{"formula": "chlorinated rutile TiO2(110), with 2.6 terminal Cl and 2.6 bridging Cl per nm²", "case": "surface Ti atom (bonded to 5 O, and to S of the adsorbate; 2.6 Å below the adsorbate-free surface's top heavy atom) beside intact adsorbed EtSH, coverage 0.87 per nm²", "xc": "PBEsol ΔSCF on r2SCAN+rVV10 geometries", "remark": "its lab check passed, but had no case like this; the substrate's Ti line converged slowly; less sure, as electrons probably drifted into a level that the hole pulls down; less sure for a transition metal in a compound", "core-level Ti 2p3/2 binding-energy shift (relative to the substrate's own line) [eV]": -0.10}
{"formula": "gaseous Cr(CO)4(NCMe)", "case": "name: (acetonitrile)tetracarbonylchromium", "xc": "G0W0@ωB97X-D3(BJ)//ωB97X-D3(BJ)", "remark": "not checked against measurements", "binding energy of occupied level 19 (counted from the highest, with levels of like energy grouped) [eV]": 33.2, "binding energy of occupied level 20 (counted from the highest, with levels of like energy grouped) [eV]": 33.9}
{"formula": "amorphous oxide of Ga and Zn in the atomic ratio 1:5", "case": "mean spectrum of 8 random O atoms, defect-free, quenched sample 5, 1 eV broadening, energy scale calibrated to ZnO's measured peak", "xc": "LAK with a full core hole on r2SCAN geometries", "remark": "such values missed their lab check; a learned potential made the glass", "onset of the O K-edge absorption (where the cross-section reaches 0.25 Mb) [eV]": 532.15, "centroid of the O K-edge absorption (over 528 to 548 eV) [eV]": 538.59, "peak energy of the O K-edge absorption (1st of 2 peaks) [eV]": 535.3, "peak energy of the O K-edge absorption (2nd of 2 peaks) [eV]": 537.4}
{"formula": "3C-SiC", "sg": "F-43m", "case": "W on Si's site, net spin 0 μB at charge +2 and 1 μB at charge +1", "xc": "HSE06 hybrid DFT", "remark": "such barriers missed their lab check, and real ones can be far lower", "Marcus capture barrier (electron capture at charge +2) [eV]": 0.49, "classical capture barrier from the configuration-coordinate curves (hole capture at charge +1) [eV]": 0.47, "Marcus capture barrier (hole capture at charge +1) [eV]": 0.47}
{"formula": "alpha-cristobalite SiO2 (101) surface, single silanol coverage 4.9 /nm²", "case": "reaction O-WCl4* + N2H4 → O-WCl3(NHNH2)* + HCl (co-reactant's ligand exchange; following O-H* + WCl5 → O-WCl4* + HCl; the grafted W is bonded to one O and one OH of the surface), 1.63 nm² cell", "xc": "transition-state theory on HSE06-D3(BJ)//r2SCAN+rVV10 with a ωB97M-V cluster correction", "remark": "r2SCAN+rVV10 missed its lab check on barriers; the products lie above the transition state; the saddle may be that of another motion", "log10 of the rate constant of crossing the barrier in s⁻¹ (from the adsorbed state, 100 °C)": -2.9, "log10 of the rate constant of crossing the barrier in s⁻¹ (from the adsorbed state, 200 °C)": 0.5, "log10 of the rate constant of crossing the barrier in s⁻¹ (from the adsorbed state, 300 °C)": 2.7, "log10 of the rate constant of crossing the barrier in s⁻¹ (from the adsorbed state, 400 °C)": 4.2}
{"formula": "polar orthorhombic (Pca21) HfO2 with Y on 6.25% of the cation sites and Nb on 6.25% of the cation sites", "case": "(001) film at +2% biaxial strain, one quasi-random Hf28Y2Nb2O64 cell, uniform polarization reversal with oxygen crossing the cation planes, through Pbcm", "xc": "r2SCAN meta-GGA", "remark": "the same calculation in r2SCAN+rVV10 missed its lab check; real films switch at far lower fields", "intrinsic coercive field from the path's steepest slope (forward) [MV/cm]": 17.6, "intrinsic coercive field from the path's steepest slope (backward) [MV/cm]": 17.5}
{"formula": "w-Al0.67Sc0.33N(0001) capacitor (Mo(110) electrodes, shorted, V = 0)", "case": "8 cation planes thick, ordered alloy with zigzag chains of the rarer cation, bcc Mo strained to fit the film, abrupt single-domain model, with Ru in place of the metal of the electrode's first plane at its top interface, polarized toward the top interface", "xc": "TASK on r2SCAN+rVV10 geometries", "remark": "the same calculation in HSE06 missed its lab check; an electrode reconstructed", "electron barrier (interface that the polarization points away from) [eV]": 1.39, "electron barrier (interface that the polarization points toward) [eV]": 1.67, "hole barrier (interface that the polarization points away from) [eV]": 2.60, "hole barrier (interface that the polarization points toward) [eV]": 2.31}
{"formula": "amorphous InGaZnO4", "case": "O atom (bonded to 2 In and 2 Ga; 3.30 Å from the defect) at an O vacancy with one H 2.3 Å away (charge +1; as H on metal; the missing O was bonded to 1 In, 1 Ga and 2 Zn; the metals nearest to the vacant site are Ga at 2.0 Å, Zn at 2.2 Å, Zn at 2.4 Å, In at 3.0 Å and Ga at 3.1 Å)", "xc": "r2SCAN meta-GGA", "remark": "not checked against measurements; a learned potential made the glass; without the cell's charged background, about 0.2 eV higher per unit of positive charge; with the core hole its sign may differ", "initial-state O 1s binding-energy shift (relative to its element's mean in the defect-free film) [eV]": 0.02, "initial-state O 1s binding-energy shift (relative to the same atom without the defect) [eV]": 0.19}
{"formula": "Si(110) surface with each topmost Si atom bonded to one H atom", "case": "etch step (*Si)(*SiH)2Si(OH) + HF(g) → (*SiH)2SiF(OH) + *SiH (HF breaking the Si-Si back bond), 1.25 nm² cell", "xc": "r2SCAN+rVV10", "zero-point correction to the activation barrier (from the adsorbed state) [eV]": -0.10, "zero-point correction to the transition-state energy (relative to the separated reactants) [eV]": -0.02, "zero-point correction to the adsorption energy before reaction [eV]": 0.07, "zero-point correction to the reaction energy (from the separated reactants to the product) [eV]": 0.02}
{"formula": "bixbyite yttrium(III) oxide", "case": "Y-site Bi, on the Y site with 6 O neighbours at a mean 2.28 Å, net spin 0 μB at charge 0 and 1 μB at charge -1", "xc": "HSE06 hybrid DFT", "remark": "one charge is never the lowest (negative U); such values missed their lab check", "relaxation energy (charge 0, from the geometry of charge -1) [eV]": 1.34, "Huang Rhys factor (charge 0, from the geometry of charge -1)": 54, "effective phonon energy (charge 0, along the 0/-1 configuration coordinate) [meV]": 21, "relaxation energy (charge -1, from the geometry of charge 0) [eV]": 1.10, "Huang Rhys factor (charge -1, from the geometry of charge 0)": 48, "effective phonon energy (charge -1, along the 0/-1 configuration coordinate) [meV]": 18}
{"formula": "MoS2 nanosheet one layer thick, carrying 8.6 Cl adatoms per square nanometre", "case": "reaction 1/2 Cl2(g) → Cl(surface), 1.40 nm² cell", "xc": "RPBE//r2SCAN+rVV10", "remark": "not checked against measurements; a rebuilt layer, which a real surface needn't reach", "mean reaction energy (from zero up to this coverage) [eV]": 0.33, "mean reaction energy (from 2.9 per nm² up to this coverage) [eV]": 0.12}
{"formula": "Pca2₁ Hf0.5Zr0.5O2 with 12.5% Ta on cation sites and 6.25% N on anion sites", "case": "stress-free, one quasi-random Hf14Zr14Ta4O60N4 cell, uniform polarization reversal with the polar and spacer layers swapping roles", "xc": "r2SCAN meta-GGA", "remark": "not checked against measurements", "energy of the reversed state relative to the start, with the dopants left in place [meV per formula unit]": 39.2, "spontaneous polarization (half the charge switched along c) [μC/cm²]": 53.5}
{"formula": "decomposition of C2H2* to CHC* + H* on the Al/Ir termination of IrAl(110) in the presence of preadsorbed aluminum (15.6 atoms/nm²)", "case": "1.02 nm² cell", "xc": "r2SCAN+rVV10//rev-vdW-DF2", "remark": "the same calculation in rev-vdW-DF2 missed its lab check on clean surfaces' barriers", "activation barrier from the adsorbed reactant [eV]": 1.81, "reverse activation barrier from the separately adsorbed products [eV]": 0.93, "energy of the transition state relative to the gas-phase reactant [eV]": -0.68, "energy of the transition state less that on the clean surface, both relative to the gas [eV]": 0.70}
{"formula": "elementary step CH3OH* → CH3O* + H* on CO-covered Mo(321) with 9.0 preadsorbed CO per nm²", "case": "1.11 nm² cell", "xc": "harmonic transition-state theory on RPBE//rev-vdW-DF2", "remark": "the layer has a lower arrangement that the search missed; the layer rearranges into a higher form than its reference, and a lower one may exist; the search may have missed a lower arrangement of the layer", "log10 of the forward rate constant in s⁻¹ (200 °C)": 6.2, "log10 of the forward rate constant in s⁻¹ (300 °C)": 7.4, "log10 of the forward rate constant in s⁻¹ (400 °C)": 8.3}
{"formula": "amorphous Al2O3 on the (001) surface of SnO", "case": "regular Sn-Al bond with added H (charge +1; 0.3 Å into the SnO from the interface; nearest its centre are Al at 1.3 Å, O at 1.7 Å and H at 1.8 Å) in a stack", "xc": "PBEsol on HSE06+D3(BJ) geometries", "remark": "atoms' shifts narrowly missed their lab check; one small model of the interface; the passivant doesn't stay bonded at the defect; the named bond stays whole, and another breaks", "initial-state O 1s binding-energy shift caused by the defect (one atom 2.9 Å from the defect's centre, the higher in value of 2 sorts there) [eV]": 0.36, "initial-state O 1s binding-energy shift caused by the defect (mean over 2 atoms 3.3 Å from the defect's centre) [eV]": 0.08, "initial-state Sn 3d binding-energy shift caused by the defect (one atom 3.3 Å from the defect's centre) [eV]": 0.13, "initial-state Al 2p binding-energy shift caused by the defect (one atom 3.3 Å from the defect's centre) [eV]": 0.47, "initial-state Al 2p binding-energy shift caused by the defect (one atom 3.6 Å from the defect's centre) [eV]": 0.51, "initial-state Al 2p binding-energy shift caused by the defect (one atom 3.7 Å from the defect's centre) [eV]": 0.27}
{"formula": "initially bare Cu2O(111), after adsorbing 9.7 HCl per nm²", "case": "removal of one surface atom as CuCl(g), 1.24 nm² cell", "xc": "RPBE//r2SCAN+rVV10", "remark": "not checked against measurements; a rebuilt layer, which a real surface needn't reach; an upper bound", "removal energy (at the easiest site found, with any ligands taken from the surface) [eV]": 1.68}
{"formula": "sinoite (disilicon dinitride oxide)", "case": "Si-site Al adjacent to a N vacancy, in its lowest form at each charge", "xc": "DD-r2SCAN", "remark": "not checked against measurements", "relaxation volume (charge -1, Fermi level at the valence band top) [Å³]": 5.4, "relaxation volume (charge -1, Fermi level at the conduction band bottom) [Å³]": -4.7}
{"formula": "hydrogenated amorphous silicon, with 10% H (modelled as H12Si108)", "case": "reaction Si-H + CH3OH → Si-OCH3 + H2 of one molecule with one Si-H bond, at one 1.49 Å bond picked as typical, with the attacked Si bonded to 1 H and 3 Si, and the leaving H to 1 Si", "xc": "PBE0-D3(BJ) on r2SCAN+rVV10 geometries", "remark": "a learned potential made the glass", "calculated gap of the cell at Γ (before the molecule comes) [eV]": 2.33, "calculated gap of the cell at Γ (with the molecule beside it, before it reacts) [eV]": 2.33, "calculated gap of the cell at Γ (at the transition state) [eV]": 2.21, "calculated gap of the cell at Γ (in the product) [eV]": 2.33}
{"formula": "monolayer of SnS-type SiGeSe2 whose upper sublayer holds Si and Se and whose lower sublayer holds Ge and Se", "case": "in a form with no polar shift, on the polar form's lattice", "xc": "r2SCAN+rVV10", "remark": "not checked against measurements; the gap closes away from the polar form, so it's sensitive to the k-mesh", "energy relative to the polar form [meV per 4-atom cell]": 890.49}
{"formula": "amorphous In-Zn oxide (In:Zn = 5:1)", "case": "O atom (bonded to 2 In and 2 Zn at 1.91 to 2.18 Å), defect-free, quenched sample 4", "xc": "HSE06 on r2SCAN geometries", "remark": "such values missed their lab check; a learned potential made the glass; the sign means little, as η is near 1", "quadrupole coupling C_Q of ¹⁷O [MHz]": -2.32}
{"formula": "MoI4* on Si-terminated tetragonal MoSi2(112) with Cl* preadsorbed at 8.1 nm⁻²", "case": "1.24 nm² cell", "xc": "rev-vdW-DF2", "remark": "the surface itself rearranges; it may split as it lands; the layer has a lower arrangement that the search missed; may include a further rebuilding of the surface", "net Bader charge on the adsorbate [e]": 0.18, "work function change on adsorption [eV]": -0.50, "highest harmonic wavenumber of the adsorbate [cm-1]": 261}
{"formula": "gas-phase dissociative ionization e⁻ + WCl5(NMe3) → WCl4(NMe3) + Cl⁺ + 2 e⁻", "xc": "PBE0-D3(BJ)//ωB97X-D3(BJ)", "remark": "not checked against measurements", "thermochemical threshold energy at 0 K [eV]": 15.50}
{"formula": "ordered Ga0.75Al0.25P", "sg": "P-43m, no. 215", "case": "Ga-site Cr, an ordered alloy", "xc": "r2SCAN with HSE06 band edges", "remark": "such peaks were too low in GaN; this method missed its lab check on levels", "emission peak if radiative (hole capture at charge -1) [eV]": 1.03}
{"formula": "ordered AlSb0.125As0.875", "sg": "F-43m, no. 216", "case": "Fe interstitial defect, an ordered alloy", "xc": "r2SCAN with HSE06 band edges", "remark": "a lower state may be missing; a further charge may be stable", "lowest stable charge [e]": 0.00}